Compound & Space group & Case & Functional & Remark & Result \\
\hline
4H-SiC & P63mc & vanadium (V, which isn't a vacancy) on Si's site next to a vacancy of C, on the hexagonal site of C and the hexagonal site of Si, net spin 2 μB at charge +1 and 1 μB at charge 0 & HSE06 + one-dimensional multiphonon theory & the spin is unsure; the carrier changes its orbital on the way; from an extrapolated curve; other routes probably dominate; such values missed their lab check badly, and real capture can be far faster & direct multiphonon electron capture cross-section at 300 K, charge state +1 4.8e-20 cm²; direct multiphonon electron capture cross-section at 150 K, charge state +1 2.4e-20 cm²; direct multiphonon electron capture cross-section at 450 K, charge state +1 1.5e-19 cm²; C$_n$ (300 K, direct multiphonon capture, defect charge q = +1 before capture) 9.4e-13 cm³/s; E$_σ$ for electron capture near 300 K, initial charge state q = +1 0.06 eV \\
bixbyite In2O3 & Ia-3 & Ca on In's site, on the In site with 6 O neighbours at a mean 2.18 Å, net spin 1 μB at charge 0 and 0 μB at charge -1 & HSE06 + one-dimensional multiphonon theory & the same atoms are lower as another defect; such values missed their lab check badly, and real capture can be far faster & direct multiphonon electron capture cross-section at 300 K, charge state 0 1.2e-17 cm²; direct multiphonon electron capture cross-section at 150 K, charge state 0 3.7e-18 cm²; direct multiphonon electron capture cross-section at 450 K, charge state 0 2.2e-17 cm²; C$_n$ (300 K, direct multiphonon capture, defect charge q = 0 before capture) 2.9e-10 cm³/s; E$_σ$ for electron capture near 300 K, initial charge state q = 0 0.04 eV \\